crystal, symmetry, system, functional, remark, result
ring-closed C(C(CH)(CH3))CCHC(CH3)(O)CHCH adsorbed on ruthenium (10-11), -, -, rev-vdW-DF2, this method missed its lab check, "formation energy referenced to gas-phase CH4, H2O and H2 7.18 eV"
gas-phase reaction Se(NHtBu)2 → Se(NH2)(NHtBu) + Me2C=CH2, -, -, ωB97M-V//PBE0-D3(BJ), not checked against measurements, "ΔH^‡(298 K), single step 288.8 kJ mol⁻¹; single-step Gibbs free energy barrier at 298 K and 1 bar 287 kJ mol⁻¹; single-step Gibbs free energy barrier at 500 K and 1 bar 286 kJ mol⁻¹; single-step Gibbs free energy barrier at 700 K and 1 bar 284 kJ mol⁻¹"
O vacancy in amorphous ZrO2 stack with Pt(111) electrodes, -, "2.1 Å from the outermost electrode layer at interface 1, site with 1 Pt + 3 Zr nearest neighbours, areal density 9.9×10¹³ cm⁻²", DFT (PBEsol), one site in one model; includes a wider rearrangement of the stack; only its sign was checked against measurements, "ΔΦe, positive for increasing effective work function -0.25 eV"
wurtzite Zn0.67Mg0.33O with 4.17% of the anions replaced by S, -, "0 GPa, Zn32Mg16O46S2 quasirandom supercell, single configuration", DFT (LDA), the same calculation in r2SCAN+rVV10 missed its lab check, high-frequency dielectric constant perpendicular to the c axis 4.12; high-frequency dielectric constant parallel to the c axis 4.22
monoclinic Ga2O3, -, "Cu dopant on a Ga site, charge +1, spin 3/2, on the Ga site with 6 O at a mean 2.00 Å, about Cs symmetry, nucleus: Ga with 4 O at 1.81 to 1.93 Å, 3.48 Å from the atom with the most spin, mean of 2 alike", DD-PBE0 on HSE06 geometries, -, ⁶⁹Ga quadrupolar coupling constant CQ 36.5 MHz; N↑ − N↓ in the atom's Voronoi cell -0.005 electrons
gas-phase dissociative electron attachment e⁻ + MgCl(OEt) → MgCl⁻ + OEt, -, -, PBE0-D3(BJ)//ωB97X-D3(BJ), not checked against measurements; a structure keeps a stray imaginary mode, thermodynamic threshold energy at 0 K 2.21 eV
"O vacancy with one H inside, in amorphous InGaO (cation ratio In:Ga = 1:5)", -, "charge: -1, H–Ga bonds: 1.68 Å and 1.71 Å, nearest O to H: 2.50 Å", DFT (r2SCAN), a learned potential made the glass; this method's wavenumbers just missed their lab check, ω_max of H (harmonic) 1686 cm-1; Bader charge of the hydrogen atom -0.48 e
NH3* + F* → NH2* + HF* on Mo(111), -, -, rev-vdW-DF2, -, nitrogen-hydrogen distance in the activated complex (bond being broken) 2.14 angstrom; forming H-F bond distance at the TS 0.98 angstrom; TS imaginary mode frequency with a frozen slab (absolute value) 329 cm-1; net QTAIM charge on the adsorbate in the transition state -0.62 e; E_ZPE(TS) − E_ZPE(IS) -0.09 eV
a-InGaZnO (In:Ga:Zn = 4:1:1), -, "O atom (bonded to 4 In; 3.02 Å from the defect) at an O vacancy holding two H (charge +2; as one H on metal and a hydroxyl; the missing O was bonded to 4 In; nearest metals In at 2.1 Å, In at 2.2 Å, In at 2.3 Å, In at 2.7 Å and In at 3.6 Å)", LAK on r2SCAN geometries, such values missed their lab check; a learned potential made the glass; includes a lasting rearrangement of the glass, ¹⁷O quadrupole coupling constant (C_Q) 1.06 MHz
a-Si3N4 with 4.3 NH2/nm² and 4.3 NH/nm², -, "reaction [CH3O3S]* + MoCl5 → Cl* + [CH3O3S]MoCl4 at a full inhibitor layer of methanesulfonic acid (bound by MeSO3H + NH2* → CH3SO3* + NH3; 3.4 per nm²), less one molecule per cell,, 1.16 nm² periodic slab model", HSE06-D3(BJ)//r2SCAN+rVV10, "not checked against measurements; from a constrained structure, not a true saddle; its edge-sharing tetrahedra may be unusually reactive; one patch of a glass that a learned potential made; the slab has a lower form", ETS relative to the separated reactants 1.87 eV; activation barrier relative to the adsorbed state 3.06 eV
CoCl2(10-14), -, "top Co atom (originally bonded to 5 Cl) carrying 1 CH3CN, in-plane supercell area: 1.49 nm2", r2SCAN+rVV10, -, Bader charge on Co 1.27 e; sum of the Bader charges of the ligands 0.06 e; displacement of the Co atom away from the surface 0.35 angstrom; shortest Co–surface bond length 2.36 angstrom; number of unbroken bonds between the Co atom and the surface 5
hydroxyl-covered hexagonal La2O3(0001) bearing 10.0 OH groups per square nanometer, -, "Cl atom (in ClMoO2; bonded to Mo) of the adsorbed product of the step O-H* + MoO2Cl2 → O-MoO2Cl* + HCl, coverage 0.83 × 10¹⁴ cm⁻²", r2SCAN+rVV10, "one of several forms of this termination; the surface is metastable, as it has a lower form; the product may have lower forms", length of the Cl–Mo bond 2.47 angstrom; height above the topmost non-hydrogen atom of the adsorbate-free surface 1.9 angstrom
"lanthanum and niobium co-doped HfO2, monoclinic P21/c polymorph, 3.12% and 3.12% of cation sites respectively", -, "0 GPa, Hf30LaNbO64 quasirandom supercell, single configuration", r2SCAN+rVV10, not checked against measurements, ε∞ (mean) 4.65
gas-phase reaction SiCl3(CH2CH2CH3) + Si(CH3)(OSiH3)3 → SiCl2(CH3)(CH2CH2CH3) + SiCl(OSiH3)3, -, second reactant: a molecular model of a methyl; surface modeled: a low-k organosilicate, transition-state theory with Eckart tunneling on PBE0-D3(BJ)//ωB97X-D3(BJ), not checked against measurements, log10 of the high-pressure-limit rate constant (cm³ molecule⁻¹ s⁻¹) at 100 °C -54.3; log10 of the high-pressure-limit rate constant (cm³ molecule⁻¹ s⁻¹) at 200 °C -46.5; log10 of the high-pressure-limit rate constant (cm³ molecule⁻¹ s⁻¹) at 300 °C -41.4; log10 of the high-pressure-limit rate constant (cm³ molecule⁻¹ s⁻¹) at 400 °C -37.7
amorphous InGaZnO4, -, "O atom (neighbours Ga at 1.86 Å (which has 3 O), In at 2.18 Å (5 O), In at 2.19 Å (5 O); 3.08 Å from the defect) at an O vacancy (charge +1; the missing O was bonded to 1 In, 1 Ga and 1 Zn; nearest metals Ga at 1.7 Å, Zn at 2.1 Å, In at 2.4 Å, Zn at 3.0 Å and Ga at 3.5 Å)", LAK on r2SCAN geometries, not checked against measurements; a learned potential made the glass; this form is never the stable one in HSE06, contact hyperfine parameter for O-17 -57.1 MHz; principal value of A(¹⁷O) with the smallest magnitude -46.0 MHz; oxygen-17 principal hyperfine parameter A of intermediate magnitude -46.4 MHz; principal ¹⁷O hyperfine coupling constant of largest magnitude -79.1 MHz
"AlN (wurtzite), Sc content 33.3% of all cation sites, Sc in alternate (0001) layers only", -, "no applied stress or strain, modeled with an Al32Sc16N48 cell", r2SCAN+rVV10, -, average Born effective charge of Sc perpendicular to the c axis 3.11 e; average cc component of the Born effective charge tensor of Sc 3.09 e; average Born effective charge of Al perpendicular to the c axis 2.62 e; average cc component of the Born effective charge tensor of Al 2.75 e; average Born effective charge of N perpendicular to the c axis -2.78 e; average cc component of the Born effective charge tensor of N -2.86 e
zinc-blende AlAs, "F-43m, No. 216", "B dopant on an Al site, electrically neutral, 1x10^20 defects/cc", r2SCAN + T-matrix and Boltzmann transport, this method missed its lab check, decrease in the lattice contribution to the thermal conductivity at 300 K 43 %; thermal resistivity increment ΔW (300 K) 7.6 m K/kW
HfAl2O5 glass, -, "reaction Al-O + NH3 → Al-NH2 + H-O of one molecule with one Al-O bond, at a representative 1.79 Å Al–O bond, with the attacked Al coordinated by 4 O, and the leaving O by 1 Al and 2 Hf at 120° and 128° to that bond", PBE0-D3(BJ) on r2SCAN+rVV10 geometries, a learned potential made the glass; the attacked bond doesn't fully break; a higher saddle may lie on the way, computed Γ-point band gap of the cell at the transition state 6.14 eV
Mo vacancy near the interface of h-BN on monolayer MoS2, -, "monolayer MoS2 side of interface 2, 3.1 Å in, site with 6 S neighbours", r2SCAN+rVV10, one site in one model; shallow levels aren't counted; the carrier is trapped on other atoms nearby; a broken-symmetry spin state, most stable charge state for EF at the valence band maximum of monolayer MoS2 1 e; q_stable (EF = E_CBM of monolayer MoS2) -2 e
the aqueous cleavage of the Si-N bond of Si(NH2)(OH)2-NHSiH3 (a cluster model of silicon nitride) by F⁻, -, "3 further explicit waters, etchant at 1 mol/L, associative path", LC-ωPBE-D3(BJ)/SMD//B3LYP-D4, this method missed its lab check, "free energy of the pre-reaction complex with respect to the isolated reactants at 25 °C 25.8 kJ mol⁻¹; Gibbs free energy of the first transition state (Si-F bond formation) relative to the separated reactants at 25 °C 50.4 kJ mol⁻¹; relative Gibbs energy of intermediate 1 (adduct, 25 °C, separated reactants = 0) 43.9 kJ mol⁻¹; free energy of the hydrogen-transfer transition state TS2 with respect to the isolated reactants at 25 °C 72.6 kJ mol⁻¹; G(INT2, adduct) − G(separated reactants) at 25 °C 63.4 kJ mol⁻¹; G_rel of the 3rd TS (H transfer, T = 25 °C, zero at separated reactants) 68.5 kJ mol⁻¹"
bare TiN(100) versus amorphous Si3N4 with 4.3 NH2 and 4.3 NH per nm², -, "initial uptake of RuO4 after the inhibitor trichloro(propyl)silane (100 Pa; a layer with a one-molecule gap in each cell wherever it stays), precursor at 10 Pa", transition-state theory on rev-vdW-DF2//r2SCAN+rVV10 (no better than guessing on published processes), "this method missed its lab check on sticking probabilities; first steps on ideal surfaces, not a film's selectivity; one patch of a glass that a learned potential made; the limits are for a further step that takes 1 s or no time; the slab has a lower form; this approach missed its lab check on selectivity; uptake on Si3N4 is rough; uptake on TiN(100) may be too high", lower limit of lg(r_TiN(100)/r_Si3N4) at 350 °C 9.7; upper bound on log10(r_TiN(100)/r_Si3N4) at 350 °C 11.9
amorphous In-Ga-Zn oxide (In:Ga:Zn = 4:2:3), -, "O atom (bonded to 1 In, 1 Ga and 1 Zn at 1.87 to 2.04 Å), defect-free, quenched sample 6", DFT (r2SCAN), such values missed their lab check; a learned potential made the glass, ¹⁷O quadrupole coupling constant (C_Q) 5.03 MHz; EFG tensor asymmetry 0.34
loss of NCO from NbF4(NCO) to give NbF4 in the gas phase, -, -, r2SCAN-D4//ωB97X-D3(BJ), not checked against measurements, bond dissociation energy (BDE) at 0 K 3.98 eV
"SiF adsorbed at the Ni-terminated (100) face of δ-Ni2Si, with axes b < a < c", -, -, r2SCAN+rVV10//rev-vdW-DF2, the same calculation in rev-vdW-DF2 missed its lab check, "formation energy referenced to gas-phase HF, SiH4 and H2 -1.96 eV"
"gas-phase dissociative ionization e⁻ + 1,3-C4F6 → CF2CFCFCF + F⁺ + 2 e⁻", -, "parent molecule: hexafluoro-1,3-butadiene", B2GP-PLYP-D3(BJ)//ωB97X-D3(BJ), this method's mean absolute error is over its lab check's limit, thermodynamic threshold energy at 0 K 22.80 eV
La-doped polar orthorhombic Hf0.5Zr0.5O2 (Pca2₁) with La on 6.25% of cation sites and charge-compensating vacancies on 1.56% of O sites, -, "εxx = εyy = -1% referred to the polar phase's (001) plane, this phase's own lowest-energy orientation, one SQS realization, Hf15Zr15La2O63", r2SCAN+rVV10, -, effective coordination number of La 6.5; average bond length lav of La 2.387 angstrom; effective coordination number of Hf 6.7; average bond length lav of Hf 2.126 angstrom; effective coordination number of Zr 6.6; average bond length lav of Zr 2.134 angstrom
gas-phase reaction TiF4(NCMe) → TiF4 + MeCN, -, NCMe: acetonitrile, a collision-limit estimate on PBE0-D3(BJ), not checked against measurements, "maximum possible log10 k∞ at 200 °C, k∞ in s⁻¹ 11.7; maximum possible log10 k∞ at 300 °C, k∞ in s⁻¹ 12.6"
In-doped wurtzite GaN with In on 41.7% of cation sites, -, "unstressed, one Ga28In20N48 SQS, +P to −P along the lowest unconstrained path located, 48 f.u. switched", r2SCAN+rVV10, not checked against measurements, ΔEsw (switching barrier) 109.6 meV per formula unit
HF-induced splitting of the Si–N bond in a water-solvated silicon nitride cluster (Si(NH2)F2-NHSiH3), -, "microsolvated by 3 extra waters, 1 mol/L etchant, associative route", r2SCAN-D4/SMD//B3LYP-D4, this method missed its lab check, "Gibbs energy ΔG at 25 °C of the third intermediate (an adduct) referenced to infinitely separated reactants -84.0 kJ mol⁻¹; fourth transition-state free energy with respect to infinitely separated reactants (silicon–nitrogen bond cleavage, 25 °C) -54.9 kJ mol⁻¹; Gibbs free energy change from the separated reactants to the product complex at 25 °C -80.2 kJ mol⁻¹"
clean Si(100) surface with the p(2×2) buckled-dimer reconstruction, -, "recoil ejection of Si from the surface, kick along the outward normal to the Si atom, which has 4 Si-Si bonds to the surface and lies 1.46 Å below the highest atom, 1.18 nm² cell at 0 K", RPBE on r2SCAN geometries, the same calculation in r2SCAN missed its lab check on differences between elements' cohesive energies, unrelaxed removal energy of neutral Si (all atoms fixed) 7.33 eV
3C-SiC, F-43m, "Zn on C's site, charge +1, 3 unpaired electrons, no free-carrier scattering, 1e20 defects/cm³", PBEsol (partly with r2SCAN force constants) + T-matrix and Boltzmann transport, "the same calculation in r2SCAN missed its lab check on dopants that give free carriers; leaves out scattering by the defect's spin or reorientation; may not be converged in the phonon mesh; from a small supercell, whose images affect the defect strongly", LTC at 300 K with the defect modelled solely by its mass difference ΔM 234 W/mK
gas-phase reaction CH3NCO → CH3N + CO, -, -, r2SCAN-D4//PBE0-D3(BJ), not checked against measurements, ΔrH(298 K) 329.1 kJ mol⁻¹